DFT results

MoTe2 (space group P-6m2), I on Te's site, site 2h at 1/3 2/3 0.08 | r2SCAN+rVV10 with HSE06 band edges | transition level ε(1+/0) measured from the VBM 1.05 eV | transition level ε(1+/0) measured down from the CBM 0.23 eV | transition level ε(0/1-) measured from the VBM 1.24 eV | transition level ε(0/1-) measured down from the CBM 0.04 eV